DFT results

According to r²SCAN+U, CoMnF4 [Cm] has a volume of 12.4 Å³/atom.